DFT results

Calculations on Al and Sc on each other's sites in Y3Sc2Al3O12 [Ia-3d] (charge: 0) with r²SCAN yield a formation energy of a close antisite pair of 1.13 eV. Calculations on one copper and one palladium atom with their lattice sites swapped in Cu3Au-type PdCu3 (charge: 0) with r²SCAN yield a formation energy of a close antisite pair of 0.33 eV. Calculations on one phosphorus and one vanadium atom with their lattice sites swapped in V2P [Pnma] (charge: 0) with r²SCAN yield a formation energy of a close antisite pair of 4.53 eV. With r²SCAN, we obtain for one iridium and one silicon atom with their lattice sites swapped in Ir3Si [I4/mcm] (charge: 0) a formation energy of a close antisite pair of 2.26 eV. Calculations on one ruthenium and one silicon atom with their lattice sites swapped in Ru2Si [Pnma] (charge: 0) with r²SCAN yield a formation energy of a close antisite pair of 1.59 eV. With r²SCAN, we obtain for one palladium and one vanadium atom with their lattice sites swapped in Ti4VPd [C2/m] (charge: 0) a formation energy of a close antisite pair of 0.33 eV. With r²SCAN, we obtain for Ru and Si on each other's sites in Y3RuSi3 [C2/m] (charge: 0) a formation energy of a close antisite pair of 2.48 eV. Calculations on one arsenic and one ruthenium atom with their lattice sites swapped in ZrRuAs [P-62m] (charge: 0) with r²SCAN yield a formation energy of a close antisite pair of 2.28 eV. With r2SCAN+rVV10, we obtain for one indium and one selenium atom with their lattice sites swapped in In3Se4 [R-3m] (charge: 0) a formation energy of a close antisite pair of 2.75 eV. With r²SCAN, we obtain for Ge and Si on each other's sites in Sc2Ti2GeSi [P4mm] (charge: 0) a formation energy of a close antisite pair of 0.00 eV. With r²SCAN, we obtain for Nb and Ta on each other's sites in TaNb15 [Cmmm] (charge: 0) a formation energy of a close antisite pair of -0.02 eV. Calculations on one nickel and one tungsten atom with their lattice sites swapped in WNiP [P-62m] (charge: 0) with r²SCAN yield a formation energy of a close antisite pair of 0.87 eV. Calculations on one rhodium and one ruthenium atom with their lattice sites swapped in La2RuRh3Si4 [P-4m2] (charge: 0) with r²SCAN yield a formation energy of a close antisite pair of -0.18 eV. With r2SCAN+rVV10, we obtain for one gallium and one sulfur atom with their lattice sites swapped in β-GaS [P6_3/mmc] (charge: 0) (remark: ends as another defect, in which an exchanged atom lies far from the site that it was given) a formation energy of a close antisite pair of 5.98 eV. With r2SCAN+U, we obtain for Co and W on each other's sites in Ba2CoWO6 [Fm-3m] (charge: 0) a formation energy of a close antisite pair of 3.44 eV. With r²SCAN, we obtain for one gold and one calcium atom with their lattice sites swapped in Ca2AuN [Cmcm] (charge: 0) a formation energy of a close antisite pair of 2.79 eV.